Simulation summary

- surface reaction CH2OH_ads → CH2_ads + OH_ads at the Al/Rh-terminated (110) surface of RhAl: optB88-vdW//rev-vdW-DF2 (remark: the same calculation in rev-vdW-DF2 missed its lab check) reaction barrier measured from the adsorbed reactant 0.49 eV
- bare anatase TiO2(101), recoil ejection of O from the surface, O bonded to 3 Ti atoms of the slab and 0.64 Å lower than the highest atom, initial velocity along the outward normal, 1.16 nm² supercell, T = 0 K: DFT (r2SCAN) (remark: not checked against measurements) energy to remove a neutral O atom to infinity without relaxation 8.82 eV
- gas-phase reaction of RhCl3 with NH3 giving the oxidative-addition product RhH(NH2)Cl3: transition-state theory with Eckart tunneling on ωB97M-V//ωB97X-D3(BJ) (remark: this method missed its lab check on rates; a ground state's spin is unsure; needs a change of spin, so may be far slower; may be far slower at low pressure; the pair may be trapped as a complex) log10(k_∞/cm³ molecule⁻¹ s⁻¹) at 100 °C on the triplet surface -24.1, log10(k_∞/cm³ molecule⁻¹ s⁻¹) at 200 °C on the triplet surface -21.8, log10(k_∞/cm³ molecule⁻¹ s⁻¹) at 300 °C on the triplet surface -20.2, log10(k_∞/cm³ molecule⁻¹ s⁻¹) at 400 °C on the triplet surface -19.1
- OH-covered wurtzite ZnO(0001) with 5.6 bridging OH groups per nm², reaction OH* + aniline → NHPh* + H2O (surface group's replacement), slab model with a 1.08 nm² lateral cell: transition-state theory on r2SCAN+rVV10 (remark: not checked against measurements; a more strongly bound state lies off this path; the polar slab has an unscreened field; the product isn't quite the equation's; the products lie above the transition state) log₁₀ of the first-order rate constant for reaction from the adsorbed state, in s⁻¹, at 100 °C 10.2, log₁₀ of the first-order rate constant for reaction from the adsorbed state, in s⁻¹, at 200 °C 10.6, log₁₀ of the first-order rate constant for reaction from the adsorbed state, in s⁻¹, at 300 °C 10.9, log₁₀ of the first-order rate constant for reaction from the adsorbed state, in s⁻¹, at 400 °C 11.1